Simulation summary

Calculations on Heusler Ru2TiSn (Fm-3m) with r2SCAN yield a ρ of 10.01 g/cm³, an energy relative to competing phases of -135 meV/atom and an E_coh per atom of 5.76 eV atom⁻¹.
Calculations on InTi2 (P-3m1, No. 164) with r2SCAN yield a shear elastic modulus of 54 GPa and a Young modulus of 139 GPa.
Calculations on Li9Mn2P4Cl (I4/m) with r2SCAN+rVV10 yield a min(E_non-FM) − E_FM of -273 meV per magnetic atom.
With r2SCAN+U, we obtain for F4MnO2Ti (P1, No. 1) an E_f of -2.84 eV atom⁻¹.